{"formula": "Ti6CO2", "sg": "P-31m", "xc": "DFT (PBEsol)", "electronic density of states near the Fermi level (within about 0.4 eV) [states/eV per atom]": 0.821}
{"formula": "Pd12AuIn3", "sg": "P4/mmm", "case": "neutral Pd vacancy (site 5 of 5), 32-atom cell", "xc": "r²SCAN+SOC", "electronic density of states near the Fermi level (within about 0.4 eV) [states/eV per atom]": 0.722}
{"formula": "D03 Fe3Ga", "case": "Cu(Fe) center (next to 8 Fe), site fraction 1/24", "xc": "r2SCAN meta-GGA", "electronic density of states near the Fermi level (within about 0.4 eV) [states/eV per atom]": 0.736, "electron spin polarization in an energy window around EF [%]": -55.11, "largest local magnetic moment (spin contribution) [Bohr magnetons]": 2.738}
{"formula": "gamma-TiAl", "sg": "P4/mmm", "case": "As substituting for Al, 1 in 16", "xc": "DFT (PBEsol)", "electronic density of states near the Fermi level (within about 0.4 eV) [states/eV per atom]": 0.839}
{"formula": "Ca9In3N2", "sg": "P-3m1", "case": "Va(N)^0 center, 28-atom simulation cell", "xc": "r2SCAN meta-GGA", "electronic density of states near the Fermi level (within about 0.4 eV) [states/eV per atom]": 0.784}
{"formula": "CoRhSi2Sr2", "sg": "P-4m2", "case": "Pb(Si) center, with 12.5% lead", "xc": "HSE06 hybrid DFT", "electronic density of states near the Fermi level (within about 0.4 eV) [states/eV per atom]": 0.399}
{"formula": "GaIr2SiY", "sg": "P4/nmm", "case": "Sc(Y) center, site fraction 1/8", "xc": "HSE06 hybrid DFT", "electronic density of states near the Fermi level (within about 0.4 eV) [states/eV per atom]": 0.299}
{"formula": "1T-silicon ditelluride", "case": "Ag(Si) center, site fraction 1/9", "xc": "r²SCAN+D3(BJ)", "electronic density of states near the Fermi level (within about 0.4 eV) [states/eV per atom]": 0.374}
{"formula": "C2N6Ti7V", "sg": "P1", "xc": "SOGGA", "electronic density of states near the Fermi level (within about 0.4 eV) [states/eV per atom]": 0.405}
{"formula": "Ge4HfNi2Ti", "sg": "P4mm", "case": "Ta(Hf) center, site fraction 1/4", "xc": "DFT (PBEsol)", "electronic density of states near the Fermi level (within about 0.4 eV) [states/eV per atom]": 0.655}
{"formula": "Mo2NbSSe5", "case": "Nb(Mo)^0 center (next to 6 Se) in a sheet, 27-atom simulation cell", "xc": "HSE06 hybrid DFT", "electronic density of states near the Fermi level (within about 0.4 eV) [states/eV per atom]": 0.203}
{"formula": "Ba3Mg2Zn", "sg": "P4/mmm", "case": "Ga substituting for Zn, 1 in 4", "xc": "r2SCAN meta-GGA", "electronic density of states near the Fermi level (within about 0.4 eV) [states/eV per atom]": 0.857}
{"formula": "MoTa2W", "sg": "F-43m", "case": "Nb(Mo) center, site fraction 1/8", "xc": "r2SCAN meta-GGA", "electronic density of states near the Fermi level (within about 0.4 eV) [states/eV per atom]": 0.750}
{"formula": "MnTe2", "sg": "Cmcm", "case": "neutral Mn vacancy, 24-atom cell", "xc": "rVV10", "electronic density of states near the Fermi level (within about 0.4 eV) [states/eV per atom]": 0.391, "electron spin polarization in an energy window around EF [%]": 8.60, "net μ_spin per cell [Bohr magnetons]": 3.226, "largest local magnetic moment (spin contribution) [Bohr magnetons]": 3.214}
{"formula": "Al3Co", "sg": "P6_3/mmc", "case": "Va(Co)^0 center, 32-atom simulation cell", "xc": "DFT (PBEsol)", "electronic density of states near the Fermi level (within about 0.4 eV) [states/eV per atom]": 0.280}
{"formula": "PdCu4In", "sg": "F-43m", "case": "Sn substituting for In, 1 in 4", "xc": "DFT (PBEsol)", "electronic density of states near the Fermi level (within about 0.4 eV) [states/eV per atom]": 0.371}
{"formula": "Ni4Ti3", "sg": "R-3", "case": "Sc(Ni) center (14-fold site), site fraction 1/16", "xc": "HSE12s", "electronic density of states near the Fermi level (within about 0.4 eV) [states/eV per atom]": 0.598}
{"formula": "Ti2Co2NiSi4", "sg": "P-3m1", "case": "Cu substituting for Co, 12.5% Cu", "xc": "DFT (PBEsol)", "remark": "doubtful: the average over energy may be far from the value at the Fermi level itself, and can even change the other way", "electronic density of states near the Fermi level (within about 0.4 eV) [states/eV per atom]": 0.451}
{"formula": "InNi2U2", "sg": "P4/mbm", "xc": "HSE06 hybrid DFT", "electronic density of states near the Fermi level (within about 0.4 eV) [states/eV per atom]": 0.528, "largest local magnetic moment (spin contribution) [Bohr magnetons]": 1.914}
{"formula": "O3-lithium titanium disulfide", "case": "Br(S) center, with 3.12% bromine", "xc": "r²SCAN-L", "electronic density of states near the Fermi level (within about 0.4 eV) [states/eV per atom]": 0.556}
{"formula": "Au2FePt3", "sg": "C2/m", "xc": "DFT (PBEsol)", "electronic density of states near the Fermi level (within about 0.4 eV) [states/eV per atom]": 0.783, "electron spin polarization in an energy window around EF [%]": -44.11, "largest local magnetic moment (spin contribution) [Bohr magnetons]": 3.102, "excess enthalpy over a mechanical mixture of C2/m FePt5 and C2/m FeAu5 [meV per atom]": 12.06}
{"formula": "AgZnIn", "sg": "P3m1", "case": "neutral Ag vacancy, 27-atom cell", "xc": "HSE06 hybrid DFT", "remark": "doubtful", "electronic density of states near the Fermi level (within about 0.4 eV) [states/eV per atom]": 0.284}
{"formula": "L12 TiIr3", "sg": "Pm-3m", "xc": "DFT-LDA", "electronic density of states near the Fermi level (within about 0.4 eV) [states/eV per atom]": 0.722}
{"formula": "Fe4Co7Pt3", "sg": "P4mm", "case": "Mo substituting for Fe (site 3 of 4), 12.5% Mo", "xc": "r2SCAN meta-GGA", "electronic density of states near the Fermi level (within about 0.4 eV) [states/eV per atom]": 0.643, "electron spin polarization in an energy window around EF [%]": -37.74, "net μ_spin per cell [Bohr magnetons]": 47.52, "largest local magnetic moment (spin contribution) [Bohr magnetons]": 2.887}
{"formula": "AlAs2In3N2", "sg": "Pm", "case": "As(In)^0 center (site 2 of 6), 32-atom simulation cell", "xc": "HSEsol", "electronic density of states near the Fermi level (within about 0.4 eV) [states/eV per atom]": 0.040}
{"formula": "BaCuNiP4", "sg": "I-4m2", "xc": "HSE06 hybrid DFT", "electronic density of states near the Fermi level (within about 0.4 eV) [states/eV per atom]": 0.160}
{"formula": "AgHgLa4MgSn", "sg": "Pmmm", "xc": "OFR2", "electronic density of states near the Fermi level (within about 0.4 eV) [states/eV per atom]": 0.960}
{"formula": "Pt5Se6Te4", "sg": "P3m1", "case": "Cl(Se) center (site 4 of 6), site fraction 1/18", "xc": "MS1", "electronic density of states near the Fermi level (within about 0.4 eV) [states/eV per atom]": 0.318}
{"formula": "Sc7Se12Te2Y7", "sg": "P1", "case": "short dopant–dopant distance", "xc": "r²SCAN+SOC", "electronic density of states near the Fermi level (within about 0.4 eV) [states/eV per atom]": 0.559}
{"formula": "1T-platinum diselenide", "sg": "P-3m1", "case": "Au(Pt) center, site fraction 1/9", "xc": "LDA (VWN)", "electronic density of states near the Fermi level (within about 0.4 eV) [states/eV per atom]": 0.333}
{"formula": "MoPt5", "sg": "P-62m", "case": "Va(Pt)^0 center (next to 3 Mo and 9 Pt), 36-atom simulation cell", "xc": "MGGAC", "electronic density of states near the Fermi level (within about 0.4 eV) [states/eV per atom]": 0.964}
{"formula": "Hf3RhCoCuAl3", "sg": "P-6", "case": "neutral Rh-on-Al antisite, 27-atom cell", "xc": "MS0", "electronic density of states near the Fermi level (within about 0.4 eV) [states/eV per atom]": 0.484}